At the vdW-DF2 level, RhFeNi2O6 (R3) (R3 order with 50% unlike pairs) (remark: doubtful: it includes the strain energy of another functional's geometry) shows a heat of formation of -1.2 eV/atom.
According to OFR2, CrFe2Ni9 (P4/mmm) (remark: doubtful: it includes the strain energy of another functional's geometry) has a heat of formation of 0.0 eV/atom.